| formula | symmetry | system | theory | remark | formation energy with the Fermi level at midgap [eV] |
|---|---|---|---|---|---|
| CdZn₄S₅ | P3m1 | S_Cd, 1a site (0, 0, 0), most favorable growth conditions for the defect | r2SCAN with HSE06 band edges | further charges may be stable | 1.61 |